Computed values

With ωB97M-V/SMD//B3LYP-D4, we obtain for the aqueous cleavage of the Hf-O bond of Hf(OH)3-OHf(OH)3 (a cluster model of HfO2) by oxalic acid (3 further explicit waters, etchant at 1 mol/L, a path on which the metal first binds the new group) (remark: this method missed its lab check; includes the metal's uptake of water; the metal may hold too few waters; forms with a further bridge, which can be much lower, were left out) an E_elec(PC) rel. to isolated reactants of -238.3 kJ mol⁻¹. Calculations on an N atom (bonded to 2 C and Zr, and to Si of the surface) of intact adsorbed Zr(NMe2)4 on α-cristobalite SiO2(101) slab with a surface F density of 4.9 atoms/nm² (coverage 0.61 per nm²) with r²SCAN+rVV10 (remark: at best metastable, as a reacted form is lower) yield a bonded N–C distance of 1.48 Å, a bonded N–Zr distance of 2.33 Å, an adsorbate–surface N–Si bond length of 1.85 Å and a height along the surface normal, measured from the adsorbate-free slab's topmost heavy atom of 0.3 Å. Calculations on Si3≡C• adatom over a second-layer C near the polar-face SiO2/4H-SiC interface (0.5 Å into the amorphous SiO2 from interface 1, the Si face, (0001), of 4H-SiC against SiO2, total charge +1, reaction: among the atoms of C-H + H in a bond of the channel, a step that breaks C-H, Si-C and Si-H and forms C-Si and C-H) with HISS (remark: one path at one site in one model; a more direct path may be much lower; the same calculation in HSE06 missed its lab check) yield a forward reaction barrier of 1.20 eV and a backward barrier of 3.82 eV. With r²SCAN+rVV10, we obtain for one Kr atom in glassy MgAl2O4 (at one cell's bottleneck, in a ring of 4 Al, 2 Mg and 6 O atoms, centred 1.55 Å from the nearest atom of the undisturbed glass, closest contact Kr to Al 2.59 Å) (remark: a learned potential made the glass; bonds of the glass change; a lower path may be missing) a length of the activated jump of 4.4 Å, a Δr_max of the glass atoms (initial to final state of the jump) of 1.5 Å, a single-hop migration barrier from the shallower site (coarser settings) of 1.60 eV and a diffusion barrier of that individual hop from its more stable site, with coarser settings of 2.42 eV. With TASK on r²SCAN geometries, we obtain for Te-doped Si3Ge (P-4m2, 0.694% of Si sites substituted, 2.5×10²⁰ cm⁻³) (ordered alloy, periodic array of neutral dopants, site beside 2 Si and 2 Ge, at the undoped r2SCAN lattice, site symmetry mm2, no spin-orbit coupling) (remark: not checked against measurements; another form is close in energy, and other methods may prefer it; its carriers are neither clearly free nor bound) a calculated doping-induced band gap change between the host-like band edges of -0.030 eV. Calculations on O vacancy with 2 added H atoms near the amorphous HfO2/amorphous InGaZnO4 interface (2.0 Å into the amorphous InGaZnO4 from interface 2) with r²SCAN (remark: one site in one model; a nearby site is lower; a lower state of another sort isn't counted; a lower structure may be missing; the passivant doesn't stay bonded at the defect; not checked against measurements) yield an energy released on binding 2 free H atoms at constant charge +2 of 5.36 eV, an energy released on binding 2 free H atoms, for E_F = E_VBM of amorphous InGaZnO4 of 8.82 eV, an E_bind(2 H) referenced to free atoms, positive for binding, at E_F = midgap of a-InGaZnO4 of 7.31 eV and a total detachment energy of 2 H to free atoms, Fermi level at the conduction band edge of amorphous InGaZnO4 of 5.80 eV. With r²SCAN + T-matrix and Boltzmann transport, we obtain for interstitial C in BN (F-43m) (charge -1, 1 unpaired electron, no free-carrier scattering, 1e20 defects/cm³, 300 K, relaxation-time approximation) (remark: this method missed its lab check on dopants that give free carriers; the defect's scattering is probably a little low; leaves out scattering by the defect's spin or reorientation) a phonon frequency f_50 at 50% of the accumulated κ_ph of 6.3 THz and a phonon MFP at 50% thermal conductivity accumulation of 410 nm. With ωB97X-D3(BJ), we obtain for the product complex for the gas-phase ligand-exchange reaction RuCl4 + AlH(CH3)2 → RuHCl3 + Al(CH3)2Cl (singlet) (remark: spin-contaminated) an aluminum–chlorine distance for the bond that the reaction forms of 2.29 Å and a Mayer bond order (MBO) of the Al–Cl bond created during the reaction of 0.60.